- ZrNb in P4/nmm, no. 129: DFT-r2SCAN interband ε2 (0.5 eV) 85, interband ε2 (0.75 eV) 61, interband ε2 (1 eV) 46, interband ε2 (1.25 eV) 30, interband ε2 (1.5 eV) 26, interband ε2 (2 eV) 17
- Sr2AuGeSi2 in Fmmm, no. 69: DFT-r2SCAN interband ε2 (0.5 eV) 12, interband ε2 (0.75 eV) 17, interband ε2 (1 eV) 18, interband ε2 (1.25 eV) 10, interband ε2 (1.5 eV) 13, interband ε2 (2 eV) 15
- LaIrCuIn5 in Imm2, no. 44: DFT-r2SCAN interband ε2 (3 eV) 15, interband ε2 (5 eV) 7.4
- Zr3Zn4Ga2 in C2/m, no. 12: DFT-r2SCAN interband ε2 (0.5 eV) 20, interband ε2 (0.75 eV) 22, interband ε2 (1 eV) 23, interband ε2 (1.25 eV) 22, interband ε2 (1.5 eV) 20, interband ε2 (2 eV) 19